Simulation summary

Within ωB97M-V//r²SCAN+rVV10, SiMe3Cl adsorbed on Si(100)-(2×1), with one OH and one H on each dimer, and every OH on the same side of the row (coverage 0.85 per nm², intact) (remark: not checked against measurements) is found to have an electronic adsorption energy ΔE_ads, exothermic negative of -0.49 eV.
Within rev-vdW-DF2//r²SCAN+rVV10, MnCp2 adsorbed on α-cristobalite SiO2(101) with 4.9 single silanols per nm² (coverage 0.61 per nm², intact) (remark: the same calculation in r2SCAN+rVV10 missed its lab check) is found to have an electronic adsorption energy ΔE_ads, exothermic negative of -0.71 eV.
Within ωB97M-V//r²SCAN+rVV10, SiHMe3 adsorbed on fluorinated monoclinic HfO2(-111), with 18.3 F per nm² (coverage 0.76 per nm², intact) (remark: not checked against measurements; the surface is metastable, as it has a lower form; a bond of the surface opens) is found to have an electronic adsorption energy ΔE_ads, exothermic negative of -0.84 eV.
hydroxylated α-Al2O3(0001) (15.3 bridging OH per nm²) with adsorbed N2O (coverage 0.73 per nm², intact) was studied in rev-vdW-DF2//r²SCAN+rVV10 (remark: not checked against measurements), where its electronic adsorption energy ΔE_ads, exothermic negative equals -0.29 eV.
HCl on an otherwise clean Ru(0001) surface (coverage 0.99 per nm², intact) was studied in RPA@PBEsol//r²SCAN+rVV10 (remark: not checked against measurements; at best metastable, as a reacted form is lower in r2SCAN+rVV10), where its electronic adsorption energy ΔE_ads, exothermic negative equals -0.22 eV.
Within rev-vdW-DF2//r²SCAN+rVV10, tBuNH2 adsorbed on hydroxylated anatase TiO2(001), with 4.7 terminal OH per nm² (coverage 0.78 per nm², intact) (remark: not checked against measurements; the real surface's reconstruction is left out; at best metastable, as a reacted form is lower in r2SCAN+rVV10) is found to have an electronic adsorption energy ΔE_ads, exothermic negative of -1.01 eV.